Computed values

Formula & System & Functional & Remark & Result \\
\hline
(0001)-oriented crystalline SiO2 (α-quartz) with 9.7 geminal surface hydroxyls per nm² & O atom (in a molecule with no bond to the surface; bonded to H and C; accepting an H bond from O, donating an H bond to O) of intact adsorbed iPrOH, at a coverage of 0.70/nm² & r²SCAN+rVV10 & - & d(O–H) 0.98 Å; d(O–C) 1.45 Å; d(H···A) of the H-bond accepted from O 1.54 Å; r(H···O) as hydrogen-bond donor 1.82 Å; vertical distance above the highest heavy atom of the adsorbate-free surface 1.8 Å \\
clean rutile-TiO2(110) slab & O atom (in OH; bonded to H, and to Ti of the surface) of the adsorbed product of the step H2O → OH* + H* (H2O dissociates at a bond to H), at a coverage of 0.87/nm² & r²SCAN+rVV10 & the product may have lower forms & d(O–H) 0.96 Å; d(O–Ti_surf) 1.81 Å; vertical distance above the highest heavy atom of the adsorbate-free surface 0.8 Å \\